First-principles data

| Compound | System | Method | Remark | Result |
|---|---|---|---|---|
| non-crystalline Ga-Zn oxide of metal composition Ga:Zn = 2:1 | Ga atom (neighbours O at 1.85, 1.88, 1.89 and 1.96 Å; H at 1.88 and 2.13 Å; nearest metal Ga at 2.98 Å; 1.88 Å from the defect) at an O vacancy holding two H (charge +1; as two H on metals; the missing O was bonded to 2 Ga and 1 Zn; nearest metals Zn at 1.8 Å, Ga at 1.9 Å, Ga at 2.2 Å, Ga at 3.0 Å and Ga at 3.3 Å) | HSE06 on r2SCAN geometries | a learned potential made the glass; the structure isn't a minimum in HSE06; this form is never the stable one in HSE06 | s contribution to the local spin moment in the PAW sphere -0.003 electrons; l = 1 projected spin population in the atom's PAW augmentation sphere 0.002 electrons; d-orbital spin population in the atom's PAW sphere 0.013 electrons |
| gas-phase dissociative ionization e⁻ + GaMe2(SH) → GaMe2 + SH⁺ + 2 e⁻ | - | CCSD(T)//ωB97X-D3(BJ) | not checked against measurements | 0 K thermochemical limit for the reaction 14.20 eV |